DFT results

compound & space group & functional & atomic volume [Å^3/atom] \\
\hline
orthorhombic Ga3Zn5 & #65 & r²SCAN & 15.4 \\
tetragonal ZnCo2 & #139 & r²SCAN & 11.7 \\
KWF6 & P-1 & r²SCAN+U & 14.9 \\
Sc5RhPt4 & P4/mmm & r²SCAN & 17.5 \\